Computed values

GaEt3 adsorbed on Ge(100)-(2×1), with one OH and one H on each dimer, and every OH on the same side of the row, not dissociated, surface concentration 0.78E14 cm-2
functional: RPBE-D3//r2SCAN+rVV10
remark: not checked against measurements; at best metastable, as a reacted form is lower in r2SCAN+rVV10
adsorption energy (negative if bound): -0.91 eV

gas-phase silylation Mo(CH2CHCH2)Cp(CO)2 + Si2Cl6 → Mo(SiCl3)Cp(CO)2 + SiCl3CH2CHCH2
functional: PBE0-D3(BJ)//ωB97X-D3(BJ)
remark: not checked against measurements
activation enthalpy at 298 K (from separated reactants, singlet path): 170.5 kJ/mol

4H-SiC(11-20):H surface, reaction SiH2Cl2(g) + H* → SiH2Cl* + HCl(g) (exchange with a surface group; the molecule's Si atom gives one of its own H atoms to the leaving group, and takes the surface's) at a surface Si atom, in-plane supercell area of 1.07 nm²
functional: HSE06-D3(BJ)//r2SCAN+rVV10 with a CCSD(T) cluster correction
remark: not checked against measurements; a lower path may exist
activation barrier (from the adsorbed state): 2.90 eV
transition-state energy (relative to the separated reactants): 2.51 eV
reverse barrier (from the adsorbed products): 1.97 eV
overall barrier (largest rise from any state to a later one, desorption included): 2.90 eV

OH-terminated α-cristobalite SiO2(101) bearing 4.9 single Si–OH groups per square nanometer, C atom (in C6H17HfN2O2; bonded to 3 H and N; one of 2 alike) of the adsorbed product of the step O-Hf(NEtMe)3* + H2O2 → O-Hf(NEtMe)2(OOH)* + HNEtMe (earlier: Hf(NEtMe)4 binds at O-H and loses NEtMe as HNEtMe), coverage = 0.61/nm2
functional: r2SCAN ΔSCF on r2SCAN+rVV10 geometries
remark: not checked against measurements; the product may have lower forms
core-level C 1s binding-energy shift (relative to C bonded to 3 H and N in gaseous Hf(NEtMe)4, a mean over 4 such atoms): -0.17 eV
initial-state part of the C 1s shift (relative to C bonded to 3 H and N in gaseous Hf(NEtMe)4, a mean over 4 such atoms): 0.15 eV
final-state (screening) part of the C 1s shift (relative to C bonded to 3 H and N in gaseous Hf(NEtMe)4, a mean over 4 such atoms): -0.32 eV